Within r²SCAN, Cs2PdS [P63/mmc, No. 194] is found to have an E_f of -0.72 eV/atom.
NiSnO3 [Pna21] was studied in HSE06, where its E_f equals -1.55 eV/atom.
Within r²SCAN, Mg2As2O7 [P21/c] is found to have an E_f of -2.04 eV/atom.
SrCa2F6 [P-3m1, No. 164] was studied in r²SCAN, where its E_f equals -4.24 eV/atom.
ZnGaF5 [C2/c] was studied in HSEsol, where its E_f equals -2.64 eV/atom.
LiAsO3 [Pnna, No. 52] was studied in r2SCAN+rVV10, where its E_f equals -1.74 eV/atom.
Within B3LYP, pyrite-type PtO2 is found to have an E_f of -0.49 eV/atom. As measured, PtO2 (phase not stated) has a formation enthalpy of -133.98 kJ/mol (298 K).
Within r²SCAN, BaNb2O3 [I4/mmm, No. 139] is found to have an E_f of -2.52 eV/atom.
Within r2SCAN+rVV10, BaSr3In2O6Cl2 [P21, No. 4] is found to have an E_f of -2.65 eV/atom.
Zr6In4C3H2 [R3m, No. 160] was studied in r²SCAN, where its E_f equals -0.74 eV/atom.
Within r²SCAN, BaY3Pt4 [Pmn21, No. 31] is found to have an E_f of -1.21 eV/atom.
Within r²SCAN, WMo3N4 [Cmc21, No. 36] is found to have an E_f of -0.47 eV/atom.
Within r²SCAN, InBO3 [R3, No. 146] is found to have an E_f of -2.26 eV/atom.
NaCa5Cu6P5Te [Cm] was studied in r2SCANh, where its E_f equals -0.93 eV/atom.
Within r²SCAN, ScVC2 [P63/mmc, No. 194] is found to have an E_f of -0.65 eV/atom.
Within r²SCAN, V7Te [Fd-3m] is found to have an E_f of -0.05 eV/atom.
Within r2SCAN+U, Cd3V2O8 [P4332] is found to have an E_f of -1.96 eV/atom.
Within r²SCAN, Ti2ZnSb3 [C2/m] is found to have an E_f of -0.38 eV/atom.
LaNbMoAl4 [I-4m2, No. 119] was studied in r²SCAN, where its E_f equals -0.37 eV/atom.
Within r2SCANh, Cu8HgCd15In7BS32 [P1, No. 1] is found to have an E_f of -0.71 eV/atom.
Within r²SCAN, Fe5Al8 [R-3m] is found to have an E_f of -0.20 eV/atom.
Within r²SCAN, Hf2TaC3 [Immm, No. 71] is found to have an E_f of -0.99 eV/atom.
Within r²SCAN, Zr9Au4C6 [I4/mmm, No. 139] is found to have an E_f of -0.83 eV/atom.
Ca5Te4S [R-3m, No. 166] was studied in r2SCAN+rVV10, where its E_f equals -2.00 eV/atom.
CuZn7Al7SnP8S8 [R3m, No. 160] was studied in r2SCANh, where its E_f equals -0.82 eV/atom.
Ti2PtB3 [P-3m1, No. 164] was studied in r²SCAN, where its E_f equals -0.99 eV/atom.
ScNiB3 [P-6m2, No. 187] was studied in r²SCAN, where its E_f equals -0.53 eV/atom.
Lu2WO6 [P2/c, No. 13] was studied in r2SCANh, where its E_f equals -3.28 eV/atom.
Within r2SCAN+rVV10, SiTe2 [P21/c] is found to have an E_f of -0.07 eV/atom.
NaLiBi2O6 [P-1, No. 2] was studied in HSE06, where its E_f equals -1.12 eV/atom.
Within r²SCAN, Cu6MnTiSb6F42 [R-3, No. 148] is found to have an E_f of -2.35 eV/atom.
TiGe [Pnma, No. 62] was studied in r²SCAN, where its E_f equals -0.63 eV/atom.